First-principles data

Formula; Case; Theory; Cu–S nearest-neighbour bond length for charge +1 [Å]; Cu–S nearest-neighbour bond length for charge 0 [Å]
2H-moly disulfide; copper in an interstitial position (Cu_i); DD-RSH-CAM; 2.16; 2.16